Computed values

* CaNi4Sn2 (I4/mcm), Fe substituting for Ni, 1 in 16: r2SCAN meta-GGA (remark: doubtful) substitutional energy 0.76 eV
* FeNi5P (P4/mmm), Mn substituting for Fe, 1 in 4: r2SCAN meta-GGA substitutional energy -0.45 eV